Computed values

vdW-DF-C09 predicts that monoclinic CsRbSnBrCl3I2 (space group C2) has a V/N of 33.8 Å³/atom. HSE12 gives cubic NbCu3 (space group Pm-3m) a calculated bandgap of 0.00 eV. r2SCAN meta-GGA predicts that tetragonal In3P2Sb (space group I-4m2) has a formation enthalpy of -0.28 eV atom⁻¹. r2SCAN meta-GGA gives orthorhombic SnPbSeTe (space group Pmm2) (remark: without LO-TO splitting) a maximum zone-center phonon frequency (no LO-TO splitting) of 128 cm⁻¹. r2SCAN meta-GGA gives tetragonal CuGa2PSe2 (space group I-4m2) (remark: without LO-TO splitting) a maximum zone-center phonon frequency (no LO-TO splitting) of 360 cm⁻¹. HSE06 hybrid DFT gives BiGaO3 (space group Cm) (+2% biaxial strain in the (001) plane) a calculated lowest direct band-gap energy E_dir of 4.423 eV, an elastic strain energy of 5.699 meV/atom and an average in-plane normal stress (+ tensile, − compressive) of 3.557 GPa. r2SCAN+D3(BJ) gives rhombohedral SnHg2Zn2Te5 (space group R3m) a V/N of 33.6 Å³/atom. SOGGA predicts that cubic ScTiMo4 (space group F-43m) (on the lattice of ScHfMo4) has a calculated bandgap of 0.00 eV. HSE06+BSE gives tetragonal Li2N3Br (space group P4/mbm) a lowest direct exciton binding energy of 1.278 eV, a spectral position of the lowest-energy bright exciton of 3.425 eV and a n_BSE(589 nm) of 2.016. r2SCAN meta-GGA gives tetragonal TaRu5Si4 (space group P4/mmm) a ρ_calc of 10.20 g/cm3, an average nearest-neighbor distance of 2.512 Å, a unit-cell edge length a of 2.908 Å, a lattice constant c of 15.37 Å and a mean distance d_avg of the 14 nearest atoms from the Ta site of 2.896 Å. r2SCAN meta-GGA predicts that B1 indium monoarsenide (-4.5% uniaxial strain along [110], other dimensions held) (remark: doubtful) has an elastic strain energy of 20.30 meV/atom. PET-MAD-S 1.6 (machine-learned potential) predicts that trigonal Cd2Mg4S3Se3 (space group P3m1) has a lowest zone-centre optic mode frequency (negative when imaginary) of 26.66 cm⁻¹.